{"compound": "2H-MoS2", "space_group": "P6_3/mmc", "system": "substitutional bismuth on the sulfur site", "method": "DD-RSH-CAM", "nearest-neighbour Bi–Mo distance, charge state 0 [Å]": 2.82, "off-center displacement of Bi (charge state 0) [Å]": 0.51}
{"compound": "W(110) (clean surface)", "system": "reaction [C4H10O3Si]H* + MoCl5 → [C4H10O3Si]MoCl4* + HCl at a full inhibitor layer of butyltrihydroxysilane (bound by Si(nBu)(OH)3 → SiC4H11O3* + ½ H2; 5.4 per nm²), at a gas pressure of 10 Pa, in a 1.48 nm² simulation cell", "method": "transition-state theory on optB88-vdW//r2SCAN+rVV10", "remark": "not checked against measurements; each molecule is taken to wait as the bound ion; from a constrained structure, not a true saddle; the adsorbed precursor is ionized, so this holds only at about one per cell; with estimated vibrations", "Arrhenius E_a of the reaction from the adsorbed state at 400 °C [eV]": 2.45, "log10 of the first-order rate constant for reaction of the adsorbed species, in s⁻¹, at 400 °C": -7.0}
{"compound": "gas-phase reaction HfCl4 + cyclo[NHSiH2NHSiH2] → Hf(cyclo[NSiH2NHSiH2])Cl3 + HCl", "system": "second reactant: a molecular model of a silazane ring of two Si; surface modeled: silicon nitride", "method": "transition-state theory with Eckart tunneling on ωB97M-V//ωB97X-D3(BJ)", "remark": "not checked against measurements; a structure keeps a stray imaginary mode", "high-pressure-limit log₁₀(reaction efficiency per collision) at 100 °C": -11.4, "high-pressure-limit log₁₀(reaction efficiency per collision) at 200 °C": -10.1, "high-pressure-limit log₁₀(reaction efficiency per collision) at 300 °C": -9.2, "high-pressure-limit log₁₀(reaction efficiency per collision) at 400 °C": -8.6}
{"compound": "CH3CHCH2_ads → CH3CHCH_ads + H_ads on silicon-terminated Mo3Si(110)", "method": "optB88-vdW//rev-vdW-DF2", "remark": "not checked against measurements", "reaction energy with each species adsorbed separately [eV]": 0.13}
{"compound": "reaction IrH(PF3)4(g) + 23/2 H2O(g) → Ir(s) + 23/4 O2(g) + 4 PH3(g) + 12 HF(g)", "method": "rev-vdW-DF2", "remark": "this method missed its lab check, putting depositions too far uphill", "ΔE_elec of reaction [eV]": 35.49, "reaction free energy at 200 °C with each gas at 1 bar [eV]": 27.60, "reaction free energy at 300 °C with each gas at 1 bar [eV]": 26.26, "reaction free energy at 400 °C with each gas at 1 bar [eV]": 24.91}
{"compound": "a-InGaZnO4 (cooling rate 270 K/ps)", "system": "O atom (bonded to 1 In and 3 Zn at 2.01 to 2.19 Å), melt-quench model no. 5, without defects", "method": "HSE06 on r2SCAN geometries", "remark": "such values missed their lab check; a learned potential made the glass", "¹⁷O quadrupole coupling C_Q (eQV_zz/h) [MHz]": -2.14}
{"compound": "amorphous SiO2", "system": "one Ar atom, at one cell's bottleneck, in a ring of 7 Si and 7 O atoms, centred 2.08 Å from the nearest atom of the undisturbed glass, closest contact Ar to O 2.70 Å", "method": "r2SCAN+rVV10", "remark": "not checked against measurements; a learned potential made the glass", "permeation barrier (highest point on the lowest-barrier path through the glass, relative to the free gas) [eV]": 0.96, "activation energy for diffusion, from the most stable site to the top of the easiest path through the glass [eV]": 1.21, "zero-point energy correction to the permeation barrier [eV]": 0.03}
{"compound": "Al7BN8", "space_group": "Cm", "system": "interstitial magnesium, ordered phase of the alloy", "method": "r2SCAN", "remark": "a lower state may be missing; the guest may have taken a host atom's site", "unpaired electron number in the q = +1 state": 1, "unpaired electron number in the q = 0 state": 0.0, "on-site magnetic moment of Mg in the +1 charge state, integrated over the PAW sphere [μB]": 0.01}
{"compound": "Ag cluster of 2 atoms on the Si(111) surface, each top Si site bearing a single CH3", "system": "adsorption only, no surface reaction", "method": "r2SCAN+rVV10", "remark": "this method missed its lab check; may include a change of the surface itself; the flat form may be barely stable, or a saddle", "energy of the heaped or upright form less the flat-lying form [eV]": -0.11}
{"compound": "gas-phase dissociative electron attachment e⁻ + InH(NEt2) → In(NEt2)⁻ + H", "method": "CCSD(T)//ωB97X-D3(BJ)", "remark": "not checked against measurements", "minimum energy thermochemically required for the reaction at 0 K [eV]": 0.89}
{"compound": "gaseous InMe(OMe)2", "system": "name: dimethoxo(methyl)indium", "method": "ωB97X-D3(BJ)", "zero-point energy [eV]": 3.227}
{"compound": "O loss from adsorbed MoO(OH)Cl2 to give Mo(OH)Cl2* and O* on β-Mo2N(001) with Mo/N termination", "method": "rev-vdW-DF2", "remark": "this method puts whole depositions too far uphill", "reaction energy with each species adsorbed separately [eV]": 1.05}
{"compound": "a free-standing (001) film of 6 cation layers cut from polar orthorhombic (Pca21) Hf0.5Zr0.5O2", "system": "polar axis c, Hf and Zr in alternate planes, with 1 × (O added as a peroxide) on each face per 26 Å² cell, faces named by its polarization as cut", "method": "HSE06 on r2SCAN+rVV10 geometries", "remark": "not checked against measurements; the film left that phase as it relaxed, and what it became depends on the search; rough, as the bare film leaves this phase", "oxygen adsorption energy E_ads per adatom in the peroxo configuration, with respect to the clean film and O2 (exothermic if negative) [eV]": 0.127}
{"compound": "Mo(110) (clean surface)", "system": "reaction MoO2Br2 → MoO2Br* + Br* at a full inhibitor layer of bis(dimethylamino)dimethylsilane (bound by SiMe2(NMe2)2 → SiC6H17N2* + ½ H2; 2.0 per nm²), at a gas pressure of 10 Pa, in a 1.54 nm² simulation cell", "method": "transition-state theory on rev-vdW-DF2//r2SCAN+rVV10", "remark": "not checked against measurements; from a constrained structure, not a true saddle; the inhibitors move aside, over an unknown barrier; the rate leaves out the wait in a deeper state, so may be far too fast; the top may be a constrained point on the way into the layer; with estimated vibrations", "log10 of the reverse rate constant in s⁻¹ at 400 °C": -12.5, "log10 of the reaction probability at 400 °C": -0.1}
{"compound": "the reaction CH3N(CH)CCH* → CH3NCCH* + CH* on Al/Co-terminated CoAl(110)", "method": "harmonic transition-state theory on rev-vdW-DF2", "remark": "this method missed its lab check on barriers", "log10 k_fwd (s⁻¹) at 200 °C": 7.5, "log10 k_fwd (s⁻¹) at 300 °C": 8.5, "log10 k_fwd (s⁻¹) at 400 °C": 9.2, "log10 of the reverse rate constant in s⁻¹ at 300 °C, per site at unit coverages": 6.5}
{"compound": "bare CoSi2(111), ending in a Si-Co-Si trilayer", "system": "surface Co atom (bonded to H and 7 Si; 0.5 Å below the adsorbate-free surface's top heavy atom) beside reacted SiHMe3 (split into C3H9Si (on Co) and H (on Co and Si)), coverage 0.91 per nm²", "method": "r2SCAN+rVV10", "remark": "other products may be lower", "Co-H bond distance [Å]": 1.60, "shortest Co–Si bond length [Å]": 2.24, "length of the longest cobalt–silicon bond [Å]": 2.37}